Calculated properties

DFT (PBEsol) predicts that a neutral V vacancy in VFe4Al3 (P4/mmm) (32-atom cell) (remark: doubtful) has a total spin moment per cell of 9.035 μ_B.